Simulation summary

a-SiO2 with 4.1 surface OH sites per nm², band of the rock of CH3 bonded to C (mixed with the C-C stretch of CH2 bonded to C and Si; wag of CH2 bonded to C and Si; one mode per cell) at the reacting site after the step O-H* + O-Si(nPr)Cl2* → (O)2Si(nPr)Cl* + HCl (earlier: Si(nPr)Cl3 binds at O-H and loses Cl as HCl), supercell cross-section 1.5 nm² by r2SCAN+rVV10 (remark: such values missed their lab check in r2SCAN+rVV10; one small patch, and a learned potential made the glass; the product may have lower forms) → harmonic wavenumber 1078 cm-1